Crystal & Symmetry & Case & Theory & Result \\
\hline
Sc$_2$TiGeO$_7$ & #36 & - & GGA-PBE & lattice parameter a 3.631 Å; lattice constant b 25.43 Å; length of lattice vector c 5.361 Å; crystal density 4.327 g/cm^3; nearest-neighbor distance averaged over all atoms 1.911 Å \\
VGaC2 & P3m1 & - & GGA-PBE & lattice parameter a 3.303 Å; length of lattice vector c 15.53 Å; crystal density 4.912 g/cm^3; nearest-neighbor distance averaged over all atoms 1.919 Å \\
K$_4$SrSe$_2$F$_2$ & #123 & +2.4% strain applied along the [001] axis & PBE+D3(BJ) & lattice parameter a 4.703 Å; length of lattice vector c 14.98 Å; crystal density 2.206 g/cm^3; nearest-neighbor distance averaged over all atoms 2.766 Å; shortest K–X distance (X in the first shell) 2.518 Å; distance from K to its farthest first-shell neighbor 2.518 Å \\
Au$_3$In$_2$Sn & #12 & - & GGA-PBE & lattice parameter a 8.847 Å; lattice constant b 5.248 Å; length of lattice vector c 5.945 Å; crystal density 11.30 g/cm^3; nearest-neighbor distance averaged over all atoms 2.875 Å; β (conventional cell) 90.14 ° \\
RuCo2NiSi8 & P4/mmm & at 4 GPa & GGA-PBEsol & lattice parameter a 5.319 Å; length of lattice vector c 5.476 Å; crystal density 5.385 g/cm^3; nearest-neighbor distance averaged over all atoms 2.302 Å \\
GaAl7 & R-3m & - & LDA & lattice parameter a 2.811 Å; length of lattice vector c 55.81 Å; crystal density 3.373 g/cm^3; nearest-neighbor distance averaged over all atoms 2.811 Å \\
HfTiCSi & #31 & -1.2% (001) biaxial strain & GGA-PBEsol & lattice parameter a 3.003 Å; lattice constant b 6.871 Å; length of lattice vector c 5.099 Å; crystal density 8.410 g/cm^3; nearest-neighbor distance averaged over all atoms 2.199 Å; shortest Ti–X distance (X in the first shell) 2.109 Å \\
TaNbZr$_2$Si$_4$ & #47 & under 2.5 GPa pressure & GGA-PBEsol & lattice parameter a 3.685 Å; lattice constant b 4.617 Å; length of lattice vector c 7.587 Å; crystal density 7.315 g/cm^3; nearest-neighbor distance averaged over all atoms 2.619 Å \\